1. magnesia, H_i–V_Mg, charge 0, spin 1/2, about C4v symmetry, nucleus: H with 1 O at 0.98 Å, part of the defect, 3.13 Å from the atom with the most spin: HSE06 (remark: HSE06, which gave the structure, may spread the hole too far) eigenvalue of A(¹H) closest to zero -2.03 MHz, intermediate-magnitude principal value of the ¹H hyperfine tensor -2.03 MHz, largest-magnitude eigenvalue of A(¹H) 4.20 MHz
2. monoclinic zirconium dioxide, H_i–N_O, charge +1, spin 1/2, on the O site with 3 Zr at a mean 2.09 Å, about C1 symmetry, nucleus: H with 1 N at 1.03 Å and 2 Zr at 2.38 to 2.45 Å, part of the defect, 1.03 Å from the atom with the most spin: HSE06 (remark: this charge is never the stable one) eigenvalue of A(¹H) closest to zero 8.22 MHz, intermediate-magnitude principal value of the ¹H hyperfine tensor -50.7 MHz, largest-magnitude eigenvalue of A(¹H) -90.2 MHz
3. gallium(III) nitride, H_i, charge 0, spin 1/2, about C3v symmetry, nucleus: H with 3 Ga at 2.05 Å and 3 N at 2.14 Å, part of the defect and with the most spin: HSE06 (remark: this charge is never the stable one) eigenvalue of A(¹H) closest to zero 1179 MHz, intermediate-magnitude principal value of the ¹H hyperfine tensor 1179 MHz, largest-magnitude eigenvalue of A(¹H) 1181 MHz
4. baddeleyite-type hafnia, H_i–F_i, charge +1, spin 1/2, about C1 symmetry, nucleus: H with 1 O at 0.97 Å and 1 Hf at 2.41 Å, part of the defect, 4.39 Å from the atom with the most spin: HSE06 eigenvalue of A(¹H) closest to zero -0.61 MHz, intermediate-magnitude principal value of the ¹H hyperfine tensor -0.77 MHz, largest-magnitude eigenvalue of A(¹H) 1.80 MHz
5. wurtzite AlN (space group P63mc), interstitial H, charge 0, spin 1/2, about C3v symmetry, nucleus: H with 3 Al at 1.97 Å and 3 N at 2.10 to 2.11 Å, part of the defect and with the most spin: HSE06 (remark: this charge is never the stable one) eigenvalue of A(¹H) closest to zero 1156 MHz, intermediate-magnitude principal value of the ¹H hyperfine tensor 1156 MHz, largest-magnitude eigenvalue of A(¹H) 1156 MHz
6. hexagonal La2O3 (space group P-3m1), interstitial H next to interstitial H, charge -1, spin 1/2, about C2 symmetry, nucleus: H with 6 O at 2.55 to 2.56 Å and 6 La at 2.63 to 2.66 Å, part of the defect, 3.96 Å from the atom with the most spin: HSE06 (remark: this charge is never the stable one) eigenvalue of A(¹H) closest to zero -0.21 MHz, intermediate-magnitude principal value of the ¹H hyperfine tensor 0.52 MHz, largest-magnitude eigenvalue of A(¹H) 3.40 MHz
7. α-quartz silicon dioxide, H_i, charge 0, spin 1/2, about C2 symmetry, nucleus: H with 6 O at 2.31 to 2.42 Å and 2 Si at 2.47 Å, part of the defect and with the most spin: HSE06 (remark: this charge is never the stable one) eigenvalue of A(¹H) closest to zero 1445 MHz, intermediate-magnitude principal value of the ¹H hyperfine tensor 1447 MHz, largest-magnitude eigenvalue of A(¹H) 1453 MHz